Simulation summary

Crystal	Symmetry	Method	Density of states within about 0.4 eV of the Fermi energy [states/eV per atom]
V2GaC	P63/mmc	SCAN	0.569